Q: What does HSE06 give for CuSbS2 in R3m?
A: The computed bandgap is 0.00 eV.
Measurements on CuSbS2 (phase not stated) find a band gap of 1.55 eV (300 K, indirect, optical absorption).